DFT results

| formula | system | theory | remark | energy change on moving the solute from a substitutional site in bulk Mo to the most stable segregation site [eV] |
|---|---|---|---|---|
| sigma-9 (221)[1-10] symmetric tilt grain boundary in bcc Mo containing Ga | areal solute density 1/0.89 nm⁻² | DFT-r2SCAN | this method missed its lab check | -0.99 |